Calculated properties

crystal  space group  case  method  remark  result
trigonal MgLaNi2Bi2  P-3m1, trigonal  -  PBEsol  -  formation energy -0.4 eV/atom
orthorhombic Nb3MoRu2  Cmmm, orthorhombic  (001) biaxial strain, ε_∥ = +1.5%, ε_⊥ = 0  LAK  -  density of states within about 0.2 eV of the Fermi level 0.632 states/eV per atom
rhombohedral YGaO3  R3c, rhombohedral  -  BLYP  doubtful: it includes the strain energy of another functional's geometry  energy of mixing from Ga2O3 and Y2O3 in the R-3c structure 43.76 meV/atom
monoclinic ScHfIr2  C2/m, monoclinic  -  r2SCAN  -  density of states within about 0.4 eV of the Fermi level 0.467 states/eV per atom
hexagonal ordered BaZnGe0.5Sn0.5  P-6m2, hexagonal  -  r2SCAN  -  formation energy -0.6 eV/atom
MoCuAl4  P4/mmm  -  PBEsol  -  density of states within about 0.2 eV of the Fermi level 0.448 states/eV per atom; shear modulus (Hill average) 28.19 GPa; Young's modulus (Hill average) 77.75 GPa; elastic constant C11 118.3 GPa; elastic constant C12 111.2 GPa; elastic constant C13 87.21 GPa
tetragonal ordered LiAlSi0.5Ge0.5  P-4m2, tetragonal  -  PBEsol  -  bulk modulus 63 GPa
rhombohedral CuGeSbTe  R3m, rhombohedral  [0001], [11-20] shear strain component = +3.6%  HSE06  -  computed band gap 0.0 eV